First-principles data

hexagonal gallium mononitride; HSEsol; theoretical minimum vertical gap between the valence and conduction bands: 3.32 eV [experimental value: band gap 3.44 eV (2H, direct)]
filled skutterudite CeFe4P12 (Im-3); vdW-DF-cx; spin magnetic moment of Ce: 0.00 μB
antifluorite Li2S (Fm-3m); RPBE; cell length a: 5.784 Å [experimental value: a = 5.72 Å (anti-fluorite, 298 K)]
langbeinite-type dithallium dicadmium sulfate; rev-vdW-DF2; cell length a: 10.394 Å [experimental value: a = 10.385 Å (langbeinite)]